Relaxed structures from a DFT study of the reaction Ru(Me-amd)2(CO)2* → Ru(CH3NC(CH3)NCH2)(Me-amd)(CO)2* + H* on Ru(0001) precovered with 1.3 Me-amd per nm²

They can include metastable forms and reference structures, such as a clean host or a free molecule. Learned potentials proposed many of the starting structures, and made any amorphous part.

A slab (C8H18N4Ru100), relaxed in rev-vdW-DF2 with the first 50 atoms held:
130
Lattice="13.5531 0 0 -6.7765 11.7373 0 0 0 27.5" pbc="T T F"
Ru 0 1.565 6
Ru 2.711 1.565 6
Ru 5.421 1.565 6
Ru 8.132 1.565 6
Ru 10.842 1.565 6
Ru -1.355 3.912 6
Ru 1.355 3.912 6
Ru 4.066 3.912 6
Ru 6.777 3.912 6
Ru 9.487 3.912 6
Ru -2.711 6.26 6
Ru 0 6.26 6
Ru 2.711 6.26 6
Ru 5.421 6.26 6
Ru 8.132 6.26 6
Ru -4.066 8.607 6
Ru -1.355 8.607 6
Ru 1.355 8.607 6
Ru 4.066 8.607 6
Ru 6.776 8.607 6
Ru -5.421 10.955 6
Ru -2.711 10.955 6
Ru 0 10.955 6
Ru 2.711 10.955 6
Ru 5.421 10.955 6
Ru 1.355 0.782 8.138
Ru 4.066 0.782 8.138
Ru 6.777 0.782 8.138
Ru 9.487 0.782 8.138
Ru 12.198 0.782 8.138
Ru 0 3.13 8.138
Ru 2.711 3.13 8.138
Ru 5.421 3.13 8.138
Ru 8.132 3.13 8.138
Ru 10.843 3.13 8.138
Ru -1.355 5.477 8.138
Ru 1.355 5.477 8.138
Ru 4.066 5.477 8.138
Ru 6.777 5.477 8.138
Ru 9.487 5.477 8.138
Ru -2.711 7.825 8.138
Ru 0 7.825 8.138
Ru 2.711 7.825 8.138
Ru 5.421 7.825 8.138
Ru 8.132 7.825 8.138
Ru -4.066 10.172 8.138
Ru -1.355 10.172 8.138
Ru 1.355 10.172 8.138
Ru 4.066 10.172 8.138
Ru 6.777 10.172 8.138
Ru 0 1.567 10.274
Ru 2.709 1.567 10.268
Ru 5.42 1.565 10.279
Ru 8.129 1.561 10.275
Ru 10.842 1.564 10.27
Ru -1.346 3.913 10.28
Ru 1.35 3.908 10.276
Ru 4.064 3.912 10.273
Ru 6.771 3.913 10.273
Ru 9.486 3.911 10.268
Ru -2.711 6.258 10.271
Ru -0.003 6.259 10.275
Ru 2.711 6.26 10.284
Ru 5.424 6.257 10.274
Ru 8.124 6.262 10.284
Ru -4.068 8.607 10.28
Ru -1.355 8.604 10.271
Ru 1.35 8.61 10.277
Ru 4.064 8.609 10.277
Ru 6.78 8.607 10.276
Ru -5.422 10.956 10.274
Ru -2.713 10.956 10.278
Ru 0 10.956 10.272
Ru 2.705 10.951 10.27
Ru 5.418 10.956 10.281
Ru 1.367 0.764 12.334
Ru 4.065 0.781 12.344
Ru 6.774 0.777 12.339
Ru 9.487 0.787 12.343
Ru 12.182 0.752 12.329
Ru 2.734 3.134 12.333
Ru 5.407 3.108 12.334
Ru 8.148 3.098 12.327
Ru 10.797 3.107 12.322
Ru 9.5 5.444 12.309
Ru 1.401 5.504 12.33
Ru 4.043 5.486 12.332
Ru -2.69 7.841 12.322
Ru 0.013 7.84 12.335
Ru 2.711 7.824 12.341
Ru 5.371 7.853 12.329
Ru -4.047 10.191 12.334
Ru -1.354 10.176 12.34
Ru 1.352 10.169 12.341
Ru 4.063 10.177 12.342
Ru 6.753 10.189 12.33
Ru -0.006 3.131 12.402
Ru -1.352 5.463 12.404
Ru 6.788 5.479 12.401
Ru 8.124 7.817 12.401
N -0.15 3.254 14.466
N -1.315 5.269 14.468
N 6.933 5.602 14.467
N 8.053 7.646 14.471
H 1.205 1.66 14.634
H 5.652 3.944 14.624
H -2.042 7.228 14.631
H -4.829 9.63 14.615
C -0.817 4.212 15.123
C 7.549 6.591 15.128
C 0.453 2.178 15.254
C 6.357 4.512 15.256
C -1.954 6.322 15.255
C -4.977 8.756 15.271
H -0.293 1.425 15.565
H 7.128 3.801 15.604
H -2.974 6.036 15.573
H -3.997 8.522 15.726
H 0.983 2.562 16.141
H 5.781 4.884 16.119
H -1.358 6.602 16.14
H 7.871 9.064 16.061
C -1.028 4.089 16.616
C 7.677 6.505 16.633
H -1.077 3.038 16.92
H -1.963 4.569 16.922
H 7.84 5.469 16.951
H 8.512 7.108 17.002
H 6.76 6.864 17.128
H -0.206 4.564 17.177
